Q: What does r²SCAN give for Ce2Ir3PdSi4 (P-4m2) (P = 5 GPa) (remark: doubtful)?
A: The volume is 16.8 Å³ per atom.

Q: What does r²SCAN give for NbRu2CoAl2 (Pmma)?
A: The formation energy is -0.55 eV per atom.

Q: What does SCAN+rVV10 give for ZrTiVN3 (P3m1) (-3% biaxial strain in the (11-20) plane)?
A: The density of states within about 0.2 eV of the Fermi level is 0.509 states/eV per atom.

Q: What does r²SCAN give for YCoGa5 (P4/mmm) (at the lattice parameters of UCoGa5)?
A: The mean distance to the nearest neighbour is 2.588 Å and the mean distance from the Y site to its 14 nearest neighbours is 3.004 Å.

Task: estimate the rMS-RPBEl result for Lu2FeO4 (I4/mmm) (remark: doubtful: the cells may be in different spin or electronic states, so their differences needn't come from the stated change).
Answer: density of states within about 0.2 eV of the Fermi level 0.282 states/eV per atom and spin polarisation near the Fermi level -68.28 %

Task: estimate the optB86b-vdW result for KBrCl6 (C2/m) (remark: doubtful).
Answer: electron effective mass 0.72 electron masses

Q: What does DFT-LDA give for tetragonal platinum(II) sulfide (+1.5% biaxial strain in (001), no Poisson relaxation) (remark: doubtful: the gap is so narrow that the bands may be inverted)?
A: The hole mass (harmonic mean over directions) is 0.370 m_e.

Q: What does GFN1-xTB (tight binding) give for Ga5Al2P5Sb2 (R3m)?
A: The volume is 23.6 Å³ per atom.